r2SCAN meta-GGA predicts that tetragonal Ta (P4₂/mnm, no. 136) (remark: without LO-TO splitting) has a highest zone-center phonon of 234 cm⁻¹.
r2SCAN meta-GGA gives Sr₃UO₆ (P2₁/c, no. 14) (remark: without LO-TO splitting) a highest zone-center phonon of 710 cm⁻¹.
r2SCAN meta-GGA gives BaSi2O5 (C2/c) (remark: without LO-TO splitting) a highest zone-center phonon of 1182 cm⁻¹.
r²SCAN+rVV10 gives BiZnO₂F (P4mm, no. 99) (remark: without LO-TO splitting) a highest zone-center phonon of 544 cm⁻¹.